First-principles data

ZnFeO3 (space group P-1) / r2SCAN+U / computed direct band gap deformation potential ∂E_g,dir/∂ln V: 1.24 eV / d ln μ/d ln V of the magnetic moment μ: 0.26 / B: 164 GPa
AgIrY4 (space group F-43m, No. 216) / r2SCAN / ε_2 at 0.5 eV excluding the intraband (Drude) term: 59 / ε_2 at 0.75 eV excluding the intraband (Drude) term: 34 / ε_2 at 1 eV excluding the intraband (Drude) term: 34 / ε_2 at 1.25 eV excluding the intraband (Drude) term: 29 / ε_2 at 1.5 eV excluding the intraband (Drude) term: 25 / ε_2 at 2 eV excluding the intraband (Drude) term: 20
PdYCa2Ba (space group P4/mmm, No. 123) / r2SCAN / volume-normalised absorption cross-section of a small spherical particle in water over 400–700 nm: 39 μm²/μm³ / volume-normalised absorption cross-section of a small spherical particle in water over 700–1350 nm: 7.9 μm²/μm³
PrCeGeBr2 (space group P3m1, No. 156) / r2SCAN+rVV10 (remark: 4f levels left out) / energy above hull (E_hull): 0.0 meV per atom / D_calc: 5.30 g cm⁻³ / net magnetisation (Pr-4f moments not included): 0.00 μB per formula unit
La2In2Ga (space group C2/m) / r2SCAN / In 5p orbital occupancy per atom: 2.1 / occupied In 5p band centre relative to E_F: -1.76 eV / Ga 4s orbital occupancy per atom: 1.1 / occupied Ga 4s band centre relative to E_F: -6.27 eV / Ga 4p orbital occupancy per atom: 2.2 / occupied Ga 4p band centre relative to E_F: -2.07 eV
Ag3SBr (space group Cmcm, No. 63) / r2SCAN / electron effective mass along a: 0.15 m₀ / electron effective mass m_e* along the c direction: 0.20 m₀ / m_e*[010]: 0.29 m₀
AuPd3Ca2Si4 (space group P-4m2, No. 115) / r2SCAN / N(E_F) with SOC: 0.45 per eV per atom
TaCrScO6 (space group P42nm, No. 102) / r2SCAN+U / local magnetic moment on Cr: 1.78 Bohr magnetons
Ga4PdSc (space group Cmcm, No. 63) / r2SCAN / CIELAB lightness L*: 84 / CIE 1976 a* coordinate: -1 / CIELAB b* (+ yellow, − blue): 1 / CIELAB chroma: 1
Ag4Sr3Ge2 (space group C2/m, No. 12) / r2SCAN / bulk modulus B: 47 GPa
CdAtBr (space group P21/m, No. 11) / r2SCAN+rVV10 / volume: 34.5 Å³ per atom
Sn3Zr2 (space group C2/m, No. 12) / r2SCAN / ε_2 at 3 eV excluding the intraband (Drude) term: 22 / ε_2 at 5 eV excluding the intraband (Drude) term: 10